Simulation summary

We ran PET-OMat-S (machine-learned potential) on GeSi$_{2}$ (#156) and found that its mean atomic volume is 21 Å³/atom.
When RuCoAl$_{2}$ (#225) (-2.4% uniaxial deformation along [111]) is calculated with DFT-r2SCAN, the lowest zone-center optical phonon frequency (negative if imaginary) is 236.3 1/cm.
When wurtzite CuCl (#186) ((0001) plane strained biaxially by -1.5%) is calculated with DFT (LDA), the strain energy is 1.648 meV per atom and the half-trace of the in-plane stress tensor (compression negative) is -0.957 GPa.
We ran GW (G0W0@PBE) on GeC$_{5}$ (#156) (under biaxial strain of +2.4% in the (0001) plane, other dimensions fixed) and found that its calculated energy band gap is 2.1 eV.
We ran GFN1-xTB (tight binding) on WMo$_{3}$S$_{7}$Te (#156) and found that its direction-averaged hole mass m$_{h}$ (harmonic mean) is 0.951 m_0.
When Mn$_{4}$NiGe (#124) is calculated with DFT-PBE, the a is 5.687 Å and the cell length c is 4.965 Å.
When NaLiMg$_{2}$F$_{6}$ (#38) ((100) plane strained biaxially by -1%) is calculated with PET-OMat-S (machine-learned potential), the strain energy is 0.858 meV per atom and the half-trace of the in-plane stress tensor (compression negative) is -1.292 GPa.
We ran DFT-PBEsol on Ga$_{4}$PBi$_{2}$Sb (#121) and found that its a is 6.031 Å, its cell length c is 12.12 Å, its ρ is 6.403 g/cm3, its ⟨d$_{NN}$⟩ is 2.510 Å, its minimum distance from P to its nearest neighbors is 2.398 Å and its maximum distance from P to its first-shell neighbors is 2.398 Å.
We ran PBE+D3(BJ) on CdI2-type MgI$_{2}$ ((0001) plane strained biaxially by -1.2%) and found that its electron band mass is 0.46 m_0.
When SbGa$_{2}$AlP$_{4}$ (#115) is calculated with DFT-PBEsol, the density of states at the Fermi energy is 0.444 states/eV per atom.
We ran GFN1-xTB (tight binding) on WMoS$_{3}$Se (#156) ((0001) plane strained biaxially by +1.2%) (remark: doubtful: it relaxed to a cell whose proportions differ from the given one's by over 8%) and found that its direction-averaged hole mass m$_{h}$ (harmonic mean) is 0.619 m_0, its strain energy is 3.177 meV per atom and its half-trace of the in-plane stress tensor (compression negative) is 2.346 GPa.
We ran SCAN on ordered Ga$_{0.5}$Al$_{0.5}$N (#156) and found that its mean atomic volume is 11 Å³/atom.
We ran DFT (LDA) on CuSnO$_{2}$ (#99) (remark: without LO-TO splitting) and found that its highest optical phonon frequency at Γ is 562 1/cm.
We ran PET-MAD-S 1.6 (machine-learned potential) on MgAgB$_{2}$ (#187) (pressurized to 6 GPa) and found that its mean atomic volume is 12 Å³/atom.
When Ni$_{3}$Al$_{4}$ (#12) (+1% uniaxial deformation along [001], cell otherwise fixed) is calculated with DFT-PBE, the ⟨d$_{NN}$⟩ is 2.426 Å, the minimum distance from Ni to its nearest neighbors is 2.413 Å and the maximum distance from Ni to its first-shell neighbors is 2.523 Å.
When Fe$_{3}$Ir$_{6}$GeSi$_{2}$ (#164) is calculated with DFT-PBEsol, the ρ is 15.26 g/cm3, the ⟨d$_{NN}$⟩ is 2.498 Å, the a is 4.191 Å, the cell length c is 10.37 Å and the average Ir-site bond length (first coordination sphere) is 2.714 Å.
When Y$_{3}$ScO$_{6}$ (#156) is calculated with DFT-PBE (remark: doubtful: it includes the strain energy of another functional's geometry), the ΔE$_{f}$ is -3.5 eV atom⁻¹.
We ran DFT-PBE on AgCuAl$_{3}$ (#156) and found that its DOS within ~0.2 eV of E$_{F}$ is 0.288 states/eV per atom.
We ran DFT-PBE on PbCaZrHfO$_{6}$ (#216) (remark: doubtful) and found that its direction-averaged hole mass m$_{h}$ (harmonic mean) is 1.528 m_0.
When Sb$_{2}$SSeI$_{2}$ (#31) (shear strain of +1.8% between the [100] and [001] directions) is calculated with HSE06@PBE, the calculated direct gap E$_{g}$,dir is 2.139 eV.
When InAuSb$_{2}$ (#160) is calculated with PET-OMat-S (machine-learned potential), the lowest zone-center optical phonon frequency (negative if imaginary) is 26.16 1/cm.
When ordered AlSe$_{0.5}$S$_{0.5}$ (#187) is calculated with PET-OMat-S+D3(BJ) (machine-learned potential), the mean atomic volume is 23 Å³/atom.
We ran DFT-r2SCAN on InLiO (#93) and found that its DOS within ~0.4 eV of E$_{F}$ is 0.281 states/eV per atom.
When GaScO3 (Cm) is calculated with DFT-HSE06, the calculated direct gap E$_{g}$,dir is 4.608 eV.
When an atomically thin sheet of GeBiSbTe4 (-1% biaxial strain in its plane) is calculated with WC (remark: doubtful), the ionization potential (IP) is 4.6 eV.
When Al2Ga2PAs3 (R3m) is calculated with DFT-PBEsol, the ρ is 4.208 g/cm3, the ⟨d$_{NN}$⟩ is 2.418 Å, the a is 3.971 Å, the cell length c is 38.93 Å and the mean distance between the aluminum site and the 4 closest atoms is 2.433 Å.
When Cu$_{2}$ScGaO$_{4}$ (#164) is calculated with DFT-PBE, the shear modulus (VRH average) is 48.70 GPa, the Hill Young's modulus E$_{H}$ is 130.8 GPa, the C$_{11}$ is 198.4 GPa, the C$_{12}$ is 73.33 GPa and the C$_{13}$ is 93.26 GPa.
We ran PBE+D3(BJ) on CdIn2Se4 (P-42m) (-2.4% uniaxial strain along [100]) and found that its strain energy is 1.283 meV per atom and its uniaxial stress σ (positive in tension) is -0.516 GPa.
When Ba$_{4}$HfZr$_{3}$O$_{12}$ (#229) is calculated with MACE-MPA-0 (machine-learned potential), the shear modulus (VRH average) is 88.19 GPa, the Hill Young's modulus E$_{H}$ is 221.7 GPa, the C$_{11}$ is 289.6 GPa, the C$_{12}$ is 83.12 GPa and the C$_{44}$ is 79.37 GPa.
We ran GW (G0W0@PBEsol) on YGaN$_{2}$ (#156) and found that its calculated direct gap E$_{g}$,dir is 1.671 eV.
We ran DFT-PBE on Li2SrTa2Te7 (I4/mmm) (remark: doubtful: it includes the strain energy of another functional's geometry) and found that its ΔE$_{f}$ is -0.4 eV atom⁻¹.
We ran DFT-PBEsol on Hf$_{2}$GeSiO$_{8}$ (#82) (+3% uniaxial deformation along [100]) and found that its mean atomic volume is 10 Å³/atom.